Simulation summary

When La2PBr2 (P-3m1, no. 164) is calculated with vdW-DF3-opt2, the ρ_calc is 5.03 g/cc, the decomposition energy ΔE_d (compound minus competing phases) is -12 meV per atom and the electronic density of states at the Fermi level N(E_F) is 0.35 per eV per atom.

When RhIr2SnB (P4/mbm, no. 127) is calculated with DFT-r2SCAN, the volume is 14.3 Å³ per atom.

We ran DFT-PBE on LaY3(2 2 1) surface (Pm-3m, no. 221) and found that its surface formation energy is 0.96 J/m2.

We ran DFT-PBE on CeRh2Si2(1 1 2) surface (I4/mmm, no. 139) and found that its surface formation energy is 1.60 J/m2.